According to LAK + Landauer transport, interstitial C at the asymmetric 52.2° grain boundary (3 -4 0)/(2 -11 10) (Σ75) in bcc Mo (site ranked 118 of 140 from the most stable by a learned potential, 0.67 solute atoms per nm²) (remark: the same calculation in r2SCAN missed its lab check on pure metals' clean boundaries) has a RA_doped − RA_clean of 0.018 fΩ m², a RA of 1.02 fΩ m², a mean electron reflectance with the (3 -4 0) grain as the incident side of 54.0 %, a mean electron reflectance with the (2 -11 10) grain as the incident side of 53.2 % and a Landauer conductance divided by cross-sectional area of 0.5271 ×10¹⁵ S/m².
According to PBEsol + Landauer transport, Co at the Σ5 (310)[001] symmetric tilt grain boundary in fcc Cu (substituting for Cu, 1.24 solute atoms per nm²) (remark: the same calculation in r2SCAN missed its lab check on pure metals' clean boundaries; the functionals differ widely on the added resistance; what a magnetic solute adds depends strongly on the functional; may not be converged) has a RA_doped − RA_clean of 0.085 fΩ m², a RA of 0.236 fΩ m², a mean electron reflectance of 21.3 % and a Landauer conductance divided by cross-sectional area of 0.9024 ×10¹⁵ S/m².
According to r2SCAN + Landauer transport, the hcp Ru (11-21)[1-100] symmetrical tilt grain boundary containing S (substituting for Ru, 1.19 solute atoms per nm²) (remark: this method missed its lab check on pure metals' clean boundaries; may not be converged) has a RA_doped − RA_clean of 0.127 fΩ m², a RA of 0.523 fΩ m², a mean electron reflectance of 45.0 % and a Landauer conductance divided by cross-sectional area of 0.8611 ×10¹⁵ S/m².